Computed values

sodium silver chloride Na$_2$AgCl$_3$ (Immm), +2% biaxial strain in the (001) plane
functional: DFT-PBEsol
remark: without LO-TO splitting
highest-frequency Γ mode without LO–TO splitting: 176 cm⁻¹

calcium tin oxide Ca$_2$SnO$_4$ (Pbam), -3% biaxial strain in the (001) plane
functional: DFT-HSE06
remark: without LO-TO splitting
highest-frequency Γ mode without LO–TO splitting: 663 cm⁻¹

Mn$_2$Hg$_2$SeTe$_3$ (P3m1)
functional: MACE-MPA-0 (machine-learned potential)
remark: not the ground state; without LO-TO splitting
highest-frequency Γ mode without LO–TO splitting: 172 cm⁻¹

indium carbide In$_2$C (P6$_3$/mmc)
functional: PET-MAD-S 1.6 (machine-learned potential)
remark: without LO-TO splitting
highest-frequency Γ mode without LO–TO splitting: 461 cm⁻¹

CaLaSbTe (R3m)
functional: DFT (LDA)
remark: without LO-TO splitting
highest-frequency Γ mode without LO–TO splitting: 194 cm⁻¹

zirconium tantalum silicide ZrTaSi (I4/mmm)
functional: DFT-PBEsol
remark: without LO-TO splitting
highest-frequency Γ mode without LO–TO splitting: 355 cm⁻¹

intermetallic Cu$_2$Au$_2$Ag (C2/c), -0.75% biaxial strain in the (001) plane
functional: PET-OMat-S (machine-learned potential)
remark: without LO-TO splitting
highest-frequency Γ mode without LO–TO splitting: 195 cm⁻¹

ordered Mg$_{0.6}$Hg$_{0.4}$Te (R3m), at 1 GPa
functional: DFT-r2SCAN
remark: without LO-TO splitting
highest-frequency Γ mode without LO–TO splitting: 279 cm⁻¹